DFT results

Crystal	Space group	Method	Result	measured
Cu6InNaO8	#200	r2SCAN shifted to the HSE06 gap	refractive index at long wavelengths 2.58; electronic permittivity 6.63; refractive index at 589 nm 2.85; onset of direct absorption at 1 per μm 2.85 eV; computed onset above band gap 0.35 eV; onset of direct absorption at 10 per μm 2.94 eV	-
MgZnMo2N4	P-3m1	r2SCAN shifted to the HSE06 gap	refractive index at long wavelengths 3.31; electronic permittivity 11.0; refractive index at 589 nm 3.69; birefringence at long wavelengths 0.602; birefringence at 589 nm 0.895; onset of direct absorption at 1 per μm 2.67 eV	-
NpO4Rb	#14	r2SCAN shifted to the HSE06 gap	refractive index at long wavelengths 1.97; electronic permittivity 3.89; refractive index at 589 nm 2.04; birefringence at long wavelengths 0.090; birefringence at 589 nm 0.099; Abbe number 18	-
C3H4EuN4O3	#14	r2SCAN+rVV10 shifted to the HSE06 gap	refractive index at long wavelengths 1.67; electronic permittivity 2.77; refractive index at 589 nm 1.70; birefringence at long wavelengths 0.241; birefringence at 589 nm 0.245; Abbe number 21	-
Al4MgO7	#15	r2SCAN shifted to the HSE06 gap	refractive index at long wavelengths 1.60; electronic permittivity 2.57; refractive index at 589 nm 1.62; birefringence at long wavelengths 0.015; birefringence at 589 nm 0.016; Abbe number 69	Al4MgO7 (spinel, Fd-3m): refractive index 1.724 (at 589 nm, synthetic, alumina-rich)
K4RuO4	I4/m	r2SCAN shifted to the HSE06 gap	refractive index at long wavelengths 1.93; electronic permittivity 3.72; refractive index at 589 nm 2.05; birefringence at long wavelengths 0.287; birefringence at 589 nm 0.366; onset of direct absorption at 1 per μm 2.22 eV	-
HPbSe	#14	r2SCAN+rVV10 shifted to the HSE06 gap	refractive index at long wavelengths 3.05; electronic permittivity 9.31; refractive index at 589 nm 3.92; birefringence at long wavelengths 0.912; birefringence at 589 nm 1.785; onset of direct absorption at 1 per μm 1.83 eV	-
O13Ti8	#148	r2SCAN+U shifted to the HSE06 gap	refractive index at long wavelengths 2.35; electronic permittivity 5.53; refractive index at 589 nm 2.87; birefringence at long wavelengths 0.046; birefringence at 589 nm 0.211; onset of direct absorption at 1 per μm 1.84 eV	-
P6Sb4Se18	#14	r2SCAN+rVV10 shifted to the HSE06 gap	refractive index at long wavelengths 3.04; electronic permittivity 9.26; refractive index at 589 nm 3.62; birefringence at long wavelengths 0.228; birefringence at 589 nm 0.365; onset of direct absorption at 1 per μm 2.23 eV	-
F6Na2Tc	#164	r2SCAN shifted to the HSE06 gap	refractive index at long wavelengths 1.53; electronic permittivity 2.35; refractive index at 589 nm 1.55; birefringence at long wavelengths 0.032; birefringence at 589 nm 0.034; Abbe number 52	-
GaUBr5	C2/c	r2SCAN+U shifted to the HSE06 gap	refractive index at long wavelengths 1.94; electronic permittivity 3.75; refractive index at 589 nm 2.03; birefringence at long wavelengths 0.133; birefringence at 589 nm 0.170; onset of direct absorption at 1 per μm 2.75 eV	-
ordered Rb0.5Na0.5O2	#2	r2SCAN shifted to the HSE06 gap	refractive index at long wavelengths 1.58; electronic permittivity 2.51; refractive index at 589 nm 1.86; birefringence at long wavelengths 0.275; birefringence at 589 nm 0.496; onset of direct absorption at 1 per μm 2.20 eV	-
DyF5Sr	#15	r2SCAN shifted to the HSE06 gap	refractive index at long wavelengths 1.52; electronic permittivity 2.32; refractive index at 589 nm 1.53; birefringence at long wavelengths 0.020; birefringence at 589 nm 0.021; Abbe number 110	-
Br3ClPbRb2	#71	r2SCAN shifted to the HSE06 gap with spin–orbit coupling	refractive index at long wavelengths 1.89; electronic permittivity 3.58; refractive index at 589 nm 2.16; birefringence at long wavelengths 0.122; birefringence at 589 nm 0.469; onset of direct absorption at 1 per μm 2.04 eV	-
O12S3Y2	#60	r2SCAN shifted to the HSE06 gap	refractive index at long wavelengths 1.54; electronic permittivity 2.38; refractive index at 589 nm 1.56; birefringence at long wavelengths 0.002; birefringence at 589 nm 0.002; Abbe number 67	-
C16H10F2O3	#2	r2SCAN+rVV10 shifted to the HSE06 gap	refractive index at long wavelengths 1.88; electronic permittivity 3.55; refractive index at 589 nm 1.98; birefringence at long wavelengths 0.557; birefringence at 589 nm 0.699; Abbe number 10	-
Ge2MgSr3	#72	r2SCAN shifted to the HSE06 gap	refractive index at long wavelengths 3.72; electronic permittivity 13.8; refractive index at 589 nm 4.12; birefringence at long wavelengths 0.193; birefringence at 589 nm 0.139; onset of direct absorption at 1 per μm 1.11 eV	-
ClEuH2O2	#11	r2SCAN shifted to the HSE06 gap	refractive index at long wavelengths 1.88; electronic permittivity 3.52; refractive index at 589 nm 1.96; birefringence at long wavelengths 0.092; birefringence at 589 nm 0.144; Abbe number 9.0	-
AgCl4Cs2Rb	#63	r2SCAN+rVV10 shifted to the HSE06 gap	refractive index at long wavelengths 1.63; electronic permittivity 2.66; refractive index at 589 nm 1.65; birefringence at long wavelengths 0.021; birefringence at 589 nm 0.025; Abbe number 40	-
SrAgF4	I4/mcm	r2SCAN shifted to the HSE06 gap	refractive index at long wavelengths 1.60; electronic permittivity 2.57; refractive index at 589 nm 1.64; birefringence at long wavelengths 0.076; birefringence at 589 nm 0.101; Abbe number 17	-
Cl6In2ScTl	#148	r2SCAN+rVV10 shifted to the HSE06 gap	refractive index at long wavelengths 2.05; electronic permittivity 4.21; refractive index at 589 nm 2.15; birefringence at long wavelengths 0.051; birefringence at 589 nm 0.077; Abbe number 15	-
AuK4P2Rb	#194	r2SCAN+rVV10 shifted to the HSE06 gap	refractive index at long wavelengths 2.40; electronic permittivity 5.77; refractive index at 589 nm 3.11; birefringence at long wavelengths 0.602; birefringence at 589 nm 1.392; onset of direct absorption at 1 per μm 1.71 eV	-
AgCaCoF6	#9	r2SCAN+U shifted to the HSE06 gap	refractive index at long wavelengths 1.74; electronic permittivity 3.01; refractive index at 589 nm 2.23; birefringence at long wavelengths 0.056; birefringence at 589 nm 0.327; onset of direct absorption at 1 per μm 2.18 eV	-
RbAu4TlP2	I-4	r2SCAN shifted to the HSE06 gap with spin–orbit coupling	refractive index at long wavelengths 3.50; electronic permittivity 12.3; refractive index at 589 nm 3.59; birefringence at long wavelengths 0.655; birefringence at 589 nm 1.163; onset of direct absorption at 1 per μm 1.39 eV	-
Br7Ta3Te	#8	r2SCAN+rVV10 shifted to the HSE06 gap	refractive index at long wavelengths 2.61; electronic permittivity 6.81; refractive index at 589 nm 2.48; birefringence at long wavelengths 0.335; birefringence at 589 nm 0.048; onset of direct absorption at 1 per μm 1.48 eV	-
Ca3Cl8In2	#12	r2SCAN+rVV10 shifted to the HSE06 gap	refractive index at long wavelengths 1.78; electronic permittivity 3.15; refractive index at 589 nm 1.82; birefringence at long wavelengths 0.013; birefringence at 589 nm 0.014; Abbe number 23	-
C22H26CuF6N6O2Si	#2	r2SCAN+rVV10 shifted to the HSE06 gap	refractive index at long wavelengths 1.72; electronic permittivity 2.95; refractive index at 589 nm 1.76; birefringence at long wavelengths 0.351; birefringence at 589 nm 0.400; Abbe number 23	-
Cs4HfSe4	#121	r2SCAN+rVV10 shifted to the HSE06 gap	refractive index at long wavelengths 1.97; electronic permittivity 3.89; refractive index at 589 nm 2.06; birefringence at long wavelengths 0.011; birefringence at 589 nm 0.010; Abbe number 15	-
Ca3UO6	P21/c	r2SCAN shifted to the HSE06 gap	refractive index at long wavelengths 1.93; electronic permittivity 3.72; refractive index at 589 nm 1.97; birefringence at long wavelengths 0.029; birefringence at 589 nm 0.029; Abbe number 34	-
C10H17Br2N3	#4	r2SCAN+rVV10 shifted to the HSE06 gap	refractive index at long wavelengths 1.72; electronic permittivity 2.95; refractive index at 589 nm 1.76; birefringence at long wavelengths 0.143; birefringence at 589 nm 0.160; Abbe number 26	-
K2NpPuSe4	#10	r2SCAN+rVV10 shifted to the HSE06 gap	refractive index at long wavelengths 2.40; electronic permittivity 5.76; refractive index at 589 nm 2.64; birefringence at long wavelengths 0.366; birefringence at 589 nm 0.594; onset of direct absorption at 1 per μm 1.78 eV	-
C2H3AgN4	#15	r2SCAN+rVV10 shifted to the HSE06 gap	refractive index at long wavelengths 1.81; electronic permittivity 3.29; refractive index at 589 nm 1.84; birefringence at long wavelengths 0.252; birefringence at 589 nm 0.265; Abbe number 38	-